| compound | space group | case | theory | remark | result |
|---|---|---|---|---|---|
| Mo2N4TiZr | Pmm2, No. 25 | 2 + 2 superlattice | r²SCAN | - | theoretical band gap 0.00 eV |
| Bi2MnTe4 | - | free-standing 2D crystal | HSE03 | - | ionization potential 5.15 eV |
| Co3N | P6322 | - | MACE-MPA-0 (machine-learned potential) | - | volume 9.4 Å³ per atom |
| InS | - | free-standing 2D crystal, two layers, parallel, S over S | optB88-vdW | - | electron affinity 5.07 eV |
| B4DyIr6Lu | P6/mmm, No. 191 | 1 + 1 superlattice | PET-OMat-S (machine-learned potential) | - | bulk modulus 251 GPa |
| Al2LaO6Sc | P4/mmm, No. 123 | 1 + 1 superlattice | TPSS | - | mean electron effective mass 0.73 electron masses |
| CGa2O | R3m, No. 160 | - | optB88-vdW | doubtful: it includes the strain energy of another functional's geometry | formation energy -0.58 eV per atom |
| WSeTe | - | sheet | r²SCAN+rVV10 | doubtful | electron affinity 3.35 eV |
| BiSbTe3 | - | free-standing 2D crystal, two layers, parallel, Te over Sb | PET-OMAD-S+D3(BJ) (machine-learned potential) | - | binding energy of the two layers 0.647 J/m² |
| AlC2TaTi2 | P6_3/mmc, No. 194 | - | GGA-PBEsol | - | volume 12.8 Å³ per atom |
| GeMg2O6Sn | Cm, No. 8 | 1 + 1 superlattice | GGA-PBEsol | - | formation energy -2.06 eV per atom |
| AgNaSe | P4/nmm, No. 129 | 1 + 1 superlattice | GGA-PBEsol | - | volume 22.7 Å³ per atom |